r²SCAN run on wurtzite AlN with La on 16.7% of the cation sites, (0001) film at 0% biaxial strain, one quasi-random Al40La8N48 cell (remark: the same calculation in r2SCAN+rVV10 missed its lab check) finished: kt² = 3.3 %
ωB97M-V/SMD//B3LYP-D4 with 12 explicit outer waters plus a DLPNO-CCSD(T) correction found without them run on [Co(H2O)6]^3+ + HPO4^2- = [Co(HPO4)(H2O)5]^+ + H2O (aqueous), ligand, in any protonation state: phosphate (remark: the same calculation in ωB97M-V/SMD missed its lab check; the method's mean absolute error on like measurements is 2.3 log units) finished: log10 of the association constant at 25 °C = 11.6
optB86b-vdW run on a parallel bilayer of InSe sliding from AbbA BccB to AbbA CaaC stacking, under a vertical pressure of 0.5 GPa, sites lettered from the bottom, anions in capitals (remark: not checked against measurements) finished: lattice constant a (taken from the isolated layer and kept fixed) = 4.022 Å, change in the electrostatic potential jump, upper minus lower vacuum = 22.8 mV, switchable out-of-plane polarization P_2D (half the absolute change in dipole per area) = 0.101 pC/m, C11 component of the monolayer's 2D stiffness tensor = 52.7 N/m, C12 component of the monolayer's 2D stiffness tensor = 14.4 N/m
scalar-relativistic LDA run on isolated neutral Cl–Te atom pair, lowest state found, head-on (180° c.m. scattering), c.m. energies (remark: not checked against measurements) finished: distance of closest approach r0 at E = 1 eV = 1.791 Å, distance of closest approach r0 at E = 3 eV = 1.726 Å, distance of closest approach r0 at E = 10 eV = 1.586 Å, distance of closest approach r0 at E = 30 eV = 1.386 Å, distance of closest approach r0 at E = 100 eV = 1.106 Å, distance of closest approach r0 at E = 300 eV = 0.833 Å
r²SCAN run on rock-salt magnesium monoxide, C_O, charge +4, atom: Mg with 5 O at 1.94 to 2.17 Å and 1 C at 2.14 Å, 2.1 Å from the defect finished: net Bader charge on Mg in the ground state = 1.64 e, Δq_Bader(Mg) relative to the pristine bulk = -0.03 e
r²SCAN-D4/SMD//B3LYP-D4 run on the aqueous cleavage of the Si-O bond of Si(OSiH3)2(NH2)-OSiH3 (a cluster model of silicon oxynitride) by F⁻, 3 further explicit waters, etchant at 1 mol/L, associative path (remark: this method missed its lab check; the change with temperature is unreliable) finished: log10 of the per-bond transition state theory rate in s⁻¹ at 80 °C in 1 M etchant = 1.5
LAK on r²SCAN geometries run on amorphous In-Ga-Zn oxide (In:Ga:Zn = 2:2:1), In atom (bonded to 6 O at 2.08 to 2.28 Å), defect-free, quenched sample 7 (remark: such values missed their lab check, which had only other elements; a learned potential made the glass) finished: ¹¹⁵In nuclear quadrupole coupling constant (C_Q) = -204 MHz
transition-state theory on r²SCAN+rVV10 run on OH-terminated amorphous Al2O3 (7.2 OH nm⁻²), reaction O-H* + MoCl5 → O-MoCl4* + HCl at a full inhibitor layer of butyl(dimethylamino)dimethylsilane (bound by SiMe2(nBu)(NMe2) + H* → SiC6H15* + C2H7N; 2.7 per nm²), 1.11 nm² slab cell, gas phase at 10 Pa (remark: not checked against measurements; a higher saddle may lie on the way; from a constrained structure, not a true saddle; one patch of a glass that a learned potential made; the slab has a lower form; with estimated vibrations) finished: log10 of the site-normalized net reaction rate in s⁻¹ at 250 °C, with competing channels neglected = -26.1, log10 of the site-normalized net reaction rate in s⁻¹ at 400 °C, with competing channels neglected = -20.8, log10 of the site-normalized net reaction rate in s⁻¹ at 550 °C, with competing channels neglected = -17.4
ωB97M-V//ωB97X-D3(BJ) run on gas-phase dissociative ionization e⁻ + tBuOH → OtBu + H⁺ + 2 e⁻, parent molecule: tert-butanol finished: thermochemical threshold at 0 K = 17.90 eV
ωB97X-D3(BJ) run on the reactant complex of the gas-phase oxidative addition IrCl(CO)2 + H2O → IrH(OH)Cl(CO)2, singlet finished: S_rel (298 K, 1 bar, separated reactants as zero) = -150.5 J/(mol K), Hirshfeld charge of the first reactant fragment = -0.21 e
optB86b-vdW on r²SCAN geometries run on TiC (space group Fm-3m), dissolved Co, rich limits set by the pure elements or spontaneous vacancies, ignoring other compounds (remark: not checked against measurements) finished: Q_int (equilibrium, Ti-rich, from the most stable site) = 3.32 eV, Q_int (equilibrium, C-rich, from the most stable site) = 4.18 eV
LDA on r²SCAN+rVV10 geometries run on polar orthorhombic Pca2₁ ZrO2 with an O vacancy at the 180° domain wall on (100), with the tetragonal pattern reversed and the polar layers in register, charge +2, defect at (0.25, 0.75, 0.25) of the non-polar parent's cell, 3-fold O site, one defect per 51 Å² of wall, wall moving with oxygen crossing the cation plane (remark: not checked against measurements) finished: clean-wall barrier for an equal wall area = 0.103 eV